The (110) surface of AgSnSb (space group F-43m) (11.9 Å film) was studied in DFT-r2SCAN (remark: doubtful), where its work function φ equals 4.42 eV.